Calculated properties

HSE06 predicts that a neutral niobium-site vacancy (site 3 of 3) in hexagonal Nb3CN2 (#187) (48 atoms/cell) has an electronic density of states near the Fermi level (within about 0.4 eV) of 0.268 states/eV per atom.
r2SCAN predicts that C substituting for B in Mg2Sc2Ir4B (I4/mmm) (1 in 4) has an electronic density of states near the Fermi level (within about 0.4 eV) of 0.276 states/eV per atom.
PBEsol predicts that a substitutional zinc impurity at the copper site (next to 2 Co, 6 Cu and 4 Ni) in monoclinic CoNiCu2 (#10) (dopant: Zn, 6.25%) has an electronic density of states near the Fermi level (within about 0.4 eV) of 0.995 states/eV per atom, a spin polarization around the Fermi energy of -54.96 %, a total spin moment per cell of 14.53 Bohr magnetons and a maximum site-projected spin moment of 1.525 Bohr magnetons.
HSE06 predicts that a neutral platinum-site vacancy (8-fold site) in hexagonal BaPt4Al6 (#187) (33 atoms/cell) has an electronic density of states near the Fermi level (within about 0.4 eV) of 0.306 states/eV per atom.
r²SCAN+rVV10 gives a substitutional cadmium impurity at the gold site in triclinic AuSb2S2 (#2) (on 1 of 6 sublattice sites) an electronic density of states near the Fermi level (within about 0.4 eV) of 0.189 states/eV per atom.
PBEsol gives a substitutional nitrogen impurity at the oxygen site (next to 2 Hf and 1 Nb) in tetragonal HfNbO4 (#113) (on 1 of 16 sublattice sites) an electronic density of states near the Fermi level (within about 0.4 eV) of 0.483 states/eV per atom.
HSE12s predicts that trigonal La9In3C2 (#164) has an electronic density of states near the Fermi level (within about 0.4 eV) of 0.635 states/eV per atom.
r2SCAN predicts that a substitutional arsenic impurity at the phosphorus site in tetragonal ZrFe4P2 (#136) (on 1 of 8 sublattice sites) has an electronic density of states near the Fermi level (within about 0.4 eV) of 0.684 states/eV per atom, a spin polarization around the Fermi energy of -18.04 %, a total spin moment per cell of 30.44 Bohr magnetons and a maximum site-projected spin moment of 2.037 Bohr magnetons.